At the HSE level, TaAsO$_4$ [Cc] shows a calculated band gap of 4.15 eV.
At the HSE level, Cs$_3$SbBr$_6$ [Fm-3m] shows a calculated band gap of 3.57 eV.
At the r²SCAN level, CsAsO$_3$ [Cmc2$_1$] shows a volume of 21.8 Å³ per atom.
According to GGA-PBE, Cs$_2$HfTe$_3$ [Cmcm] has a density of 4.91 g/cm³ and a cohesive energy of 3.55 eV/atom.
According to r2SCAN+D4, (C4H8O2)(I2) [C2/m] has a volume of 12.7 Å³ per atom.
According to HSEsol, Na$_3$AuS$_2$ [R-3c] has a net magnetic moment of 0.00 μB per atom.
According to optB86b-vdW, SiNF [Pca21] has a calculated least direct gap of 5.65 eV.
According to r2SCAN+rVV10, Li$_2$Sr$_4$Mg$_6$N$_7$ [P-3m1] has a net magnetic moment of 0.00 μB per atom.
According to HSE, Fe$_3$O$_4$ [C2/m] has a formation energy of -1.71 eV per atom. As measured, Fe3O4 (magnetite, Fd-3m) has a formation enthalpy of -1118 kJ/mol (298 K).
According to GGA-PBE, Ce$_2$Fe$_{15}$Ga$_2$ [R-3m] has a formation energy of -0.04 eV per atom.
At the r²SCAN level, SrLuAlO$_4$ [C2/m] shows a volume of 11.6 Å³ per atom.
According to r²SCAN, CaCuZn2Al4 [P4/mmm] has a bulk modulus of 80 GPa.
According to HSE, RbScO2 [P63/mmc] has a net magnetic moment of 0.00 μB per atom.
At the r2SCAN+rVV10 level, TlIr3S5 [C2/m] shows a formation energy of -0.41 eV per atom.
According to r²SCAN, Pb$_3$SnTe$_4$ [P4/mmm] has a density of 7.57 g/cm³, an energy above competing phases of 5 meV/atom and a cohesive energy of 3.04 eV/atom.
According to PBEsol+DMFT at 600 K, paramagnetic, Cs$_2$MnAt$_4$ [I-42m] (double counting: following, kelvin: 600) has a paramagnet's largest lasting local moment along one axis by DMFT of 4.8 μB and a largest instantaneous local moment along one axis by DMFT of 4.84 μB.
At the r²SCAN level, LiRh$_2$Tl [Fm-3m] shows a formation energy of -0.06 eV per atom.
According to r2SCAN+rVV10, GdBiTe$_3$ [R3m] has a net magnetic moment of 0.00 μB per atom.
At the HSE level, orthorhombic perovskite EuHfO$_3$ shows a calculated band gap of 2.42 eV.
According to r²SCAN, LiBS$_2$ [I-42d] has a shear modulus of 41.5 GPa and a Young's modulus of 105 GPa.
At the DD-r2SCANH level, Al2O3 [Pna21] shows a calculated band gap of 9.08 eV. In the lab, Al2O3 (α, R-3c) shows a band gap of 8.7 eV (single crystal).
According to r2SCANh, pyrochlore Y$_2$Ti$_2$O$_7$ has a calculated band gap of 4.21 eV.
At the r2SCAN+rVV10 level, ThC$_9$ [P-3m1] shows a volume of 10.2 Å³ per atom.
At the r²SCAN level, CdAl$_2$SnN$_4$ [Pc] shows a formation energy of -0.74 eV per atom.